Computed values

compound; space group; system; theory; strain normal to the (0001) plane [%]
BiCu3S3; R-3, No. 148; -0.8% biaxial strain in the (0001) plane; DFT (PBEsol); 0.706
Na2CO3; P6_3/mmc, No. 194; +4.5% biaxial strain in the (0001) plane; DFT (PBE); -4.203